formula; symmetry; case; method; remark; result
InP; -; magnesium-on-indium substitution neighboring a phosphorus antisite on the indium site (MgIn–PIn), charge +1, Cs symmetry, local vibrational mode: the 8th highest of 12 found about its light atoms, in a phonon gap; r²SCAN; "its lab check passed, but had no case like this; further local modes may be missing"; Δω_harm (²⁴Mg → ²⁶Mg at the defect Mg) -2.1 cm⁻¹
cubic Y2O3; -; silicon-on-yttrium substitution neighboring an oxygen vacancy defect (SiY–VO), charge +3, C1 symmetry, local vibrational mode: the 2nd highest of 4; r²SCAN; its lab check passed, but had no case like this; harmonic vibrational frequency shift on substituting ³⁰Si for the defect's ²⁸Si -11.3 cm⁻¹
GaN; -; beryllium-on-gallium substitution neighboring a beryllium-on-gallium substitution (BeGa–BeGa), charge -1, Cs symmetry, local vibrational mode: the 3rd highest of 9, mainly a stretch of N-Be, in a phonon gap; r²SCAN; its lab check passed, but had no case like this; change in harmonic vibrational frequency upon ¹⁵N labeling of one ¹⁴N located 1.84 Å from the Be of the defect -7.7 cm⁻¹
bixbyite In2O3; Ia-3; N on O's site next to Ti on In's site, charge 0, C1 symmetry, local vibrational mode: the 2nd highest of 3, mostly of atoms other than the defect's N, in a phonon gap; r²SCAN; "its lab check passed, but had no case like this; the structure may be metastable in r2SCAN"; "harmonic ¹⁴N → ¹⁵N isotope shift for the defect N atom -0.2 cm⁻¹; harmonic wave-number shift on replacing ⁴⁸Ti by ⁴⁶Ti at a Ti 1.85 Å from the defect's N 1.3 cm⁻¹"
4H-SiC; P63mc; Mg on Si's site next to P on C's site, 4H polytype, charge 0, Cs but nearly C3v symmetry, local vibrational mode: the 4th highest of 4, mostly of atoms other than the defect's Mg, in a phonon gap; r²SCAN; its lab check passed, but had no case like this; Δω_harm (²⁴Mg → ²⁶Mg at the defect Mg) -1.3 cm⁻¹
2H-WS2; -; tantalum-on-tungsten substitution neighboring a hydrogen interstitial (Ta(W)–H(i)), 2H polytype, at the measured lattice, charge 0, C2v symmetry, local vibrational mode: the highest of 4; r²SCAN; -; "deuterium isotopic shift Δν in the harmonic approximation (D substituted for the defect H) -474.3 cm⁻¹; harmonic H/D frequency ratio with the defect's H replaced by D 1.411"
ferroelectric orthorhombic HfO2; -; magnesium-on-hafnium substitution neighboring a silicon-on-hafnium substitution (MgHf–SiHf), charge -3, C1 symmetry, local vibrational mode: the highest of 2, mainly a stretch of O-Si; r²SCAN; its lab check passed, but had no case like this; "harmonic vibrational frequency shift on substituting ³⁰Si for the defect's ²⁸Si -5.2 cm⁻¹; harmonic isotopic shift on replacing ¹⁶O with ¹⁸O at a site 1.67 Å from the defect's Si -28.4 cm⁻¹"
ZnSe; -; nitrogen-on-selenium substitution neighboring a selenium vacancy defect (NSe–VSe), charge -1, Cs symmetry, local vibrational mode: the 2nd highest of 4; r²SCAN; the structure may be metastable in r2SCAN; harmonic ¹⁴N → ¹⁵N isotope shift for the defect N atom -16.6 cm⁻¹
β-Ga2O3; #12; magnesium-on-gallium substitution neighboring a sulfur-on-oxygen substitution (MgGa–SO), charge +3, at a 6-fold site of Ga and a 3-fold site of O, C1 symmetry, local vibrational mode: the highest of 2, mainly a stretch of O-S; r²SCAN; "its lab check passed, but had no case like this; may lie within the host's longitudinal optical band"; "vibrational isotope shift Δν in the harmonic approximation with the defect's S changed from ³²S to ³⁴S -7.2 cm⁻¹; harmonic isotopic shift on replacing ¹⁶O with ¹⁸O at a site 1.60 Å from the defect's S -26.4 cm⁻¹"
hexagonal La2O3; P-3m1; Hf on La's site next to N on O's site, charge -2, at a 4-fold site of O, C1 but nearly Cs symmetry, local vibrational mode: the highest of 2, mainly a stretch of Hf-N; r²SCAN; its lab check passed, but had no case like this; harmonic ¹⁴N → ¹⁵N isotope shift for the defect N atom -16.2 cm⁻¹